Calculated properties

[DFT-PBEsol] HfNiSi2 [P4/nmm]: elastic stiffness c33 = 207.3 GPa, elastic stiffness c44 = 126.0 GPa, Poisson's ratio (Hill) = 0.239, aggregate compressional wave velocity VP = 5.731 km s⁻¹, transverse acoustic velocity vT in polycrystalline form = 3.354 km s⁻¹, elastic-constant Debye temperature TD = 454.1 K
[DFT (LDA)] TiVS3 [P2_1/m], substitutional Se impurity at the S site (Se_S) (4-fold site), substituted fraction x = 1/18 (remark: doubtful: it includes the strain energy of another functional's geometry): energy of substitution = 0.87 eV
[DFT-PBEsol] Ta2WN3 [P3], substitutional Ti impurity at the W site (Ti_W), substituted fraction x = 1/6: energy of substitution = -4.39 eV
[DFT-r2SCAN] Nb3V3Fe2 [Fmmm]: calculated energy gap = 0.00 eV
[DFT-PBEsol] Ta2W3C5 [Cm], substitutional vanadium impurity at the W site (site 2 of 2), substituted fraction x = 1/9: energy of substitution = 0.36 eV
[r2SCAN+D3(BJ)] ZrSn2S5Se [Cm], sheet, 2 layers: effective mass of electrons = 0.97 mₑ
[DFT-HSE06] ordered Ga0.5Al0.5Sb [I-42d], (110) face, 8.7 Å thick film: calculated energy gap = 1.23 eV
[DFT-PBEsol] Ta3Mo3C4 [P4mm] (remark: without LO-TO splitting): top zone-centre optical mode = 742 cm-1
[DFT-r2SCAN] Cu2InSe2S [Cc]: mean density of states in a window of roughly ±0.4 eV centred on EF = 0.483 states/eV per atom
[DFT-PBEsol] monoclinic Gd2O3, substitutional Ta impurity at the Gd site (Ta_Gd) (site 1 of 3), substituted fraction x = 1/12: energy of substitution = 4.30 eV
[DFT-PBEsol] Cd6S5Se [P2/m], P substituting for Se, 1 in 4: energy of substitution = 1.82 eV
[SOGGA] Co3Pt4Ni [I4/mmm], neutral Co vacancy (V_Co) (next to 4 Ni and 8 Pt), 32-atom cell, μi = μi(pure element) (remark: doubtful: it includes the strain energy of another functional's geometry): ΔEf = 1.63 eV